DFT results

zinc- and titanium-codoped wurtzite AlN, with 16.7% and 16.7% of cation sites occupied, respectively, (0001) film, in-plane biaxial strain +2%, a single quasi-random Al32Zn8Ti8N48 configuration, best (lowest) unconstrained path found for reversing P in 48 f.u. by HSE06 on r2SCAN+rVV10 geometries → theoretical Eg (at the transition state) 1.99 eV
amorphous indium-gallium oxide (3:1 In:Ga), O atom (bonded to 2 In and 2 Ga; 3.63 Å from the defect) at interstitial H (charge +1; as a hydroxyl; nearest metals Ga at 2.5 Å, In at 2.5 Å, In at 2.6 Å, In at 2.6 Å and In at 3.1 Å) by r2SCAN (remark: not checked against measurements; a learned potential made the glass; without the cell's charged background, about 0.2 eV higher per unit of positive charge; with the core hole its sign may differ) → ΔEB(O 1s, initial state) with respect to the pristine-film O average 0.17 eV, initial-state contribution to the O 1s binding energy shift, referenced to the same atom with no defect present 0.16 eV